Simulation summary

At the HSE06 level, migration of the Fe interstitial in cubic Y₂O₃ (path: the lowest for long-range travel, charge +3) (remark: the supercell may bias an open shell's anisotropy; not checked against measurements) shows a slope of the migration barrier with tensile biaxial strain in the (001) plane (minimum over orientations) of -18 meV/%, a slope of the migration barrier with tensile biaxial strain in the (001) plane (maximum over orientations) of 52 meV/%, a slope of the migration barrier with tensile strain under uniaxial stress along [110] (minimum over orientations) of -53 meV/% and a slope of the migration barrier with tensile strain under uniaxial stress along [110] (maximum over orientations) of 77 meV/%.

At the PBEsol level, migration of the Ru interstitial in zircon-type HfSiO₄ (path: the lowest for long-range travel along one line, charge +1) (remark: a change of spin could lower the barrier; the supercell may bias an open shell's anisotropy; not checked against measurements) shows a slope of the migration barrier with tensile biaxial strain in the (001) plane of -68 meV/% and a slope of the migration barrier with tensile strain under uniaxial stress along [100] of -32 meV/%.

At the r²SCAN level, migration of the Cu interstitial in CaF₂ (space group Fm-3m) (path: the lowest for long-range travel, charge +2) (remark: a rival form or path lies close; the supercell may bias an open shell's anisotropy; not checked against measurements) shows a slope of the migration barrier with tensile biaxial strain in the (001) plane (minimum over orientations) of -131 meV/%, a slope of the migration barrier with tensile biaxial strain in the (001) plane (maximum over orientations) of -27 meV/%, a slope of the migration barrier with tensile strain under uniaxial stress along [110] (minimum over orientations) of -59 meV/% and a slope of the migration barrier with tensile strain under uniaxial stress along [110] (maximum over orientations) of 29 meV/%.